Computed values

Pb3SeTe2 (space group No. 65), at p = 2 GPa by TASK → calculated bandgap 0.00 eV
As2Ni3Te2 (space group No. 12) by PBEsol (remark: doubtful: the average over energy may be far from the value at the Fermi level itself, and can even change the other way) → density of states within about 0.2 eV of the Fermi energy 0.549 states/eV per atom